Simulation summary

## wurtzite AlN (space group P63mc), Ca on Al's site next to Ga on Al's site, charge 0, spin 1/2, about C1 symmetry
hybrid DFT (HSE06) results
total spin population on the Al atoms: 0.00 electrons
total spin population on the Ca atoms: 0.05 electrons
total spin population on the Ga atoms: -0.01 electrons
total spin population on the N atoms: 0.96 electrons

## corundum (Al₂O₃), C_O–Zn_Al, spin-1/2 center with charge +2 and roughly C1 symmetry
PBEsol on HSE06 geometries results
total spin population on the Al atoms: 0.08 electrons
total spin population on the C atoms: 0.54 electrons
total spin population on the O atoms: 0.33 electrons
total spin population on the Zn atoms: 0.05 electrons